Computed values

Task: estimate the DFT (PBE) result for Y<sub>3</sub>Co<sub>13</sub>Si<sub>2</sub> (space group P6/mmm, #191).
Answer: net spin moment 0.8 μB per atom

Task: estimate the DFT (PBEsol) result for Mn6AgZnN2 (space group P4/mmm) (+2.4% uniaxial strain along [100], other dimensions held).
Answer: net spin moment 1.1 μB per atom

Q: What does DFT (PBEsol) give for Cd<sub>2</sub>SnCuO<sub>4</sub> (space group Pmm2, #25)?
A: The net spin moment is 0.1 μB per atom.

Task: estimate the DFT (PBE) result for CuAlCr<sub>4</sub>S<sub>8</sub> (space group F-43m, #216) (12 GPa).
Answer: net spin moment 0.9 μB per atom

Task: estimate the revPBE result for FeCo<sub>2</sub>Pt (space group P2/m, #10) (shear strain of +3.38% between the [010] and [100] directions).
Answer: net spin moment 1.6 μB per atom

Q: What does SCAN give for CoSi (space group P4/mmm, #123)?
A: The net spin moment is 0.4 μB per atom.

Task: estimate the DFT (PBE) result for FeNi<sub>3</sub>B<sub>2</sub> (space group Fmm2, #42) ((100) biaxial strain, ε<sub>∥</sub> = +1.5%, ε<sub>⊥</sub> = 0).
Answer: net spin moment 0.4 μB per atom

Q: What does RPBE give for Mn<sub>2</sub>Fe<sub>2</sub>PtNi<sub>5</sub> (space group P4mm, #99) (-0.5% axial strain in the [001] direction)?
A: The net spin moment is 1.6 μB per atom.